Calculated properties

HfRh (space group Pm-3m); revPBE+D3; Rh spin moment: 0.00 μ_B
tetragonal Heusler Rh<sub>2</sub>FeSn; LAK; Rh spin moment: 0.51 μ_B; Fe spin moment: 3.50 μ_B
CsCl-type YRh; r2SCANh; Rh spin moment: 0.26 μ_B